Q: What does hybrid DFT (HSE06) give for ZrO2 in the tetragonal P42/nmc phase with 12.5% lanthanum and 6.25% molybdenum substitution on the cation sublattice (fully relaxed, single Zr26La4Mo2O64 SQS) (remark: not checked against measurements; the tetragonal cell is distorted, and is tetragonal only on average)?
A: The short lattice constant of the pseudocubic cell is 5.160 Å, the intermediate pseudocubic lattice parameter is 5.162 Å and the longest pseudocubic lattice parameter is 5.340 Å.

Task: estimate the DFT-PBEsol result for antipolar orthorhombic (Pbca) HfO2 doped with 6.25 cat.% Sc, charge-compensated by oxygen vacancies on 1.56% of the O sites (coherent with the (001) plane of the polar phase at +1% biaxial strain, in its own most stable orientation, one SQS supercell (Hf30Sc2O63)) (remark: not checked against measurements).
Answer: short lattice constant of the pseudocubic cell 4.962 Å, intermediate pseudocubic lattice parameter 5.068 Å and longest pseudocubic lattice parameter 5.273 Å

Task: estimate the DFT (r2SCAN) result for antipolar orthorhombic (Pbca) HfO2 with In on 6.25% of the cation sites and compensating vacancies on 1.56% of the O sites (clamped to the polar phase's (001) plane at +2% biaxial strain, in its own lowest orientation, one quasi-random Hf30In2O63 cell) (remark: not checked against measurements).
Answer: short lattice constant of the pseudocubic cell 4.946 Å, intermediate pseudocubic lattice parameter 5.140 Å and longest pseudocubic lattice parameter 5.353 Å

Task: estimate the DFT (r2SCAN) result for ZrO2 in the centrosymmetric, antipolar orthorhombic Pbca structure (in-plane lattice fixed to the polar phase's (011) plane at +1% biaxial strain, most stable orientation of this phase) (remark: not checked against measurements).
Answer: short lattice constant of the pseudocubic cell 5.044 Å, intermediate pseudocubic lattice parameter 5.107 Å and longest pseudocubic lattice parameter 5.339 Å

Task: estimate the DFT (LDA) result for antipolar orthorhombic (Pbca) HfO2 doped with 6.25 cat.% Er, charge-compensated by oxygen vacancies on 1.56% of the O sites (coherent with the (001) plane of the polar phase at 0% biaxial strain, in its own most stable orientation, one SQS supercell (Hf30Er2O63)) (remark: not checked against measurements).
Answer: short lattice constant of the pseudocubic cell 4.991 Å, intermediate pseudocubic lattice parameter 5.013 Å and longest pseudocubic lattice parameter 5.193 Å

Task: estimate the DFT (r2SCAN) result for antipolar orthorhombic (Pbca) ZrO2 doped with 12.5 cat.% La, charge-compensated by oxygen vacancies on 3.12% of the O sites (coherent with the (001) plane of the polar phase at 0% biaxial strain, in its own most stable orientation, one SQS supercell (Zr28La4O62)) (remark: not checked against measurements).
Answer: short lattice constant of the pseudocubic cell 5.150 Å, intermediate pseudocubic lattice parameter 5.194 Å and longest pseudocubic lattice parameter 5.296 Å

Task: estimate the DFT (r2SCAN) result for silicon-doped Hf0.75Zr0.25O2, monoclinic P21/c polymorph, 6.25% cation-site doping (fully relaxed, single Hf23Zr7Si2O64 SQS) (remark: not checked against measurements).
Answer: short lattice constant of the pseudocubic cell 5.114 Å, intermediate pseudocubic lattice parameter 5.128 Å and longest pseudocubic lattice parameter 5.353 Å

Task: estimate the r²SCAN+rVV10 result for antipolar orthorhombic (Pbca) Hf0.5Zr0.5O2 doped with 6.25 cat.% Ca, charge-compensated by oxygen vacancies on 3.12% of the O sites (coherent with the (111) plane of the polar phase at -2% biaxial strain, in its own most stable orientation, one SQS supercell (Hf15Zr15Ca2O62)) (remark: not checked against measurements).
Answer: short lattice constant of the pseudocubic cell 4.997 Å, intermediate pseudocubic lattice parameter 5.083 Å and longest pseudocubic lattice parameter 5.221 Å

Q: What does DFT-PBEsol give for antipolar orthorhombic (Pbca) Hf0.5Zr0.5O2 doped with 12.5 cat.% Ga, charge-compensated by oxygen vacancies on 3.12% of the O sites (coherent with the (111) plane of the polar phase at +2% biaxial strain, in its own most stable orientation, one SQS supercell (Hf14Zr14Ga4O62)) (remark: not checked against measurements)?
A: The short lattice constant of the pseudocubic cell is 5.032 Å, the intermediate pseudocubic lattice parameter is 5.085 Å and the longest pseudocubic lattice parameter is 5.264 Å.

Q: What does hybrid DFT (HSE06) give for monoclinic Hf0.25Zr0.75O2, space group P21/c, doped with calcium (6.25% of cation sites) and containing 3.12% compensating oxygen vacancies (fully relaxed, single Zr23Hf7Ca2O62 SQS) (remark: not checked against measurements)?
A: The short lattice constant of the pseudocubic cell is 5.157 Å, the intermediate pseudocubic lattice parameter is 5.214 Å and the longest pseudocubic lattice parameter is 5.325 Å.

Q: What does DFT (r2SCAN) give for t-phase Hf0.5Zr0.5O2 (P42/nmc) with 6.25% Ba (cation-site basis) and 3.12% compensating O vacancies (O-site basis) (coherent with the (111) plane of the polar phase at 0% biaxial strain, in its own most stable orientation, one SQS supercell (Hf15Zr15Ba2O62)) (remark: not checked against measurements; the tetragonal cell is distorted, and is tetragonal only on average)?
A: The short lattice constant of the pseudocubic cell is 5.118 Å, the intermediate pseudocubic lattice parameter is 5.182 Å and the longest pseudocubic lattice parameter is 5.217 Å.

Q: What does r²SCAN+rVV10 give for antipolar orthorhombic (Pbca) Hf0.5Zr0.5O2 doped with 6.25 cat.% Eu, charge-compensated by oxygen vacancies on 1.56% of the O sites (fully relaxed, single Hf15Zr15Eu2O63 SQS) (remark: not checked against measurements)?
A: The short lattice constant of the pseudocubic cell is 5.033 Å, the intermediate pseudocubic lattice parameter is 5.099 Å and the longest pseudocubic lattice parameter is 5.260 Å.

Task: estimate the DFT (r2SCAN) result for tetragonal P42/nmc HfO2 co-doped with La on 6.25% of cation sites and H on 3.12% of anion sites (fully relaxed, single Hf30La2O62H2 SQS) (remark: not checked against measurements; the tetragonal cell is distorted, and is tetragonal only on average).
Answer: short lattice constant of the pseudocubic cell 5.097 Å, intermediate pseudocubic lattice parameter 5.114 Å and longest pseudocubic lattice parameter 5.213 Å

Task: estimate the r²SCAN+rVV10 result for the polar Pca2₁ phase of HfO2 with 6.25 cat.% Al and 6.25 cat.% Ta (coherent with the (001) plane of the polar phase at 0% biaxial strain, in its own most stable orientation, one SQS supercell (Hf28Al2Ta2O64)) (remark: not checked against measurements).
Answer: short lattice constant of the pseudocubic cell 4.979 Å, intermediate pseudocubic lattice parameter 5.022 Å and longest pseudocubic lattice parameter 5.233 Å

Q: What does DFT (r2SCAN) give for the polar Pca2₁ phase of Hf0.5Zr0.5O2 with 6.25 cat.% La and 6.25 cat.% Ta (coherent with the (001) plane of the polar phase at -2% biaxial strain, in its own most stable orientation, one SQS supercell (Hf14Zr14La2Ta2O64)) (remark: not checked against measurements)?
A: The short lattice constant of the pseudocubic cell is 4.987 Å, the intermediate pseudocubic lattice parameter is 5.185 Å and the longest pseudocubic lattice parameter is 5.311 Å.

Task: estimate the DFT (LDA) result for tetragonal (P42/nmc) HfO2 with Ca on 3.12% of the cation sites and Mo on 3.12% of the cation sites (stress-free, one quasi-random Hf30CaMoO64 cell) (remark: not checked against measurements).
Answer: short lattice constant of the pseudocubic cell 5.011 Å, intermediate pseudocubic lattice parameter 5.024 Å and longest pseudocubic lattice parameter 5.104 Å

Task: estimate the DFT-PBEsol result for dual cation-doped m-HfO2 (P21/c) with Al on 3.12% and Y on 3.12% of cation sites and charge-compensating vacancies on 1.56% of O sites (fully relaxed, single Hf30AlYO63 SQS) (remark: not checked against measurements).
Answer: short lattice constant of the pseudocubic cell 5.107 Å, intermediate pseudocubic lattice parameter 5.171 Å and longest pseudocubic lattice parameter 5.262 Å

Q: What does hybrid DFT (HSE06) give for tetragonal (P42/nmc) ZrO2 with Zn on 6.25% of the cation sites and W on 6.25% of the cation sites (stress-free, one quasi-random Zr28Zn2W2O64 cell) (remark: not checked against measurements; the tetragonal cell is distorted, and is tetragonal only on average)?
A: The short lattice constant of the pseudocubic cell is 5.076 Å, the intermediate pseudocubic lattice parameter is 5.078 Å and the longest pseudocubic lattice parameter is 5.268 Å.